Simulation summary

MS2 gives ordered In$_{0.25}$Al$_{0.5}$Ga$_{0.25}$P$_{0.25}$As$_{0.75}$ (Pm, monoclinic) (remark: doubtful) a hole mass (harmonic mean over directions) of 0.232 m_e. r2SCAN predicts that HgZn7SeTe7 (Pm) (-1% uniaxial strain along [001]) has a hole mass (harmonic mean over directions) of 0.271 m_e, an energy relative to the unstrained cell of 0.774 meV/atom and a uniaxial stress, positive in tension of -0.841 GPa. r2SCAN predicts that strontium aluminum tantalate (Sr$_2$AlTaO$_6$) (P4/mmm, tetragonal) (ε$_{biax}$ = +1.5% in the (110) plane) (remark: doubtful) has a hole mass (harmonic mean over directions) of 1.281 m_e. PBE gives Sb$_4$N$_3$F$_3$ (C2/m, monoclinic) (remark: doubtful: the gap is so narrow that the bands may be inverted) a hole mass (harmonic mean over directions) of 0.417 m_e. PBEsol predicts that ordered Ga$_{1.5}$Al$_{0.5}$O$_3$ (R3, rhombohedral) has a hole mass (harmonic mean over directions) of 1.486 m_e. PBE predicts that ordered ZrS$_{1.75}$Se$_{0.25}$ (R3m, rhombohedral) has a hole mass (harmonic mean over directions) of 0.504 m_e, a shear modulus (Hill average) of 26.13 GPa, a Young's modulus (Hill average) of 64.04 GPa, an elastic constant C11 of 76.22 GPa and an elastic constant C12 of 21.02 GPa. LDA gives HfZr$_2$SiO$_8$ (I$\bar{4}$, tetragonal) a hole mass (harmonic mean over directions) of 2.027 m_e. PBE gives YSc$_2$N$_3$ (Cmcm, orthorhombic) (uniaxial strain ∥ [010]: -0.75%) a hole mass (harmonic mean over directions) of 0.350 m_e, an energy relative to the unstrained cell of 0.200 meV/atom and a uniaxial stress, positive in tension of -0.582 GPa. r2SCAN predicts that silicon dioxide (SiO$_2$) (P6$_2$22, hexagonal) (uniaxial strain ∥ [0001]: +2%) (remark: doubtful) has a hole mass (harmonic mean over directions) of 2.328 m_e. PBEsol gives MgZnSSe (P3m1) (at 1.5 GPa) a hole mass (harmonic mean over directions) of 0.395 m_e. PBEsol gives CaLaAlO$_4$ (I4mm, tetragonal) a hole mass (harmonic mean over directions) of 1.402 m_e, a shear modulus (Hill average) of 91.51 GPa, a Young's modulus (Hill average) of 232.3 GPa, an elastic constant C11 of 281.2 GPa and an elastic constant C12 of 93.70 GPa. r2SCAN+D3(BJ)-ATM predicts that Ba$_3$ZrTi$_2$O$_9$ (Amm2, orthorhombic) (ε$_{biax}$ = +2% in the (001) plane) (remark: doubtful) has a hole mass (harmonic mean over directions) of 1.486 m_e.